Crystal  Symmetry  System  Method  Remark  DOS near EF (about ±0.2 eV) [states/eV per atom]
AgSn4(101) surface  No. 125  6.6 Å thick film  SOGGA  doubtful  0.353
Rb2TcBr2I4  No. 12  -  DFT-LDA  -  1.330